First-principles data

Within rev-vdW-DF2, the reaction SiCl4* → SiCl3* + Cl* on Si-terminated MnP-type RhSi(011) (axes b < a < c) precovered with 3.8 CH2CHCH2 per nm² (1.58 nm² surface supercell) (remark: counts from the reactant's rearranged layer; the top may be too high, as its layer is in a higher form than the reactant's; the barrier may be too low, as DFT didn't follow the whole path) is found to have a Cl–Si distance in the transition state, breaking bond of 2.85 angstrom, an imaginary frequency of the transition state (magnitude, rigid slab) of 276 cm-1, a q_Bader(ads) at the TS of -0.59 e and a zero-point vibrational energy correction to the forward reaction barrier of -0.06 eV.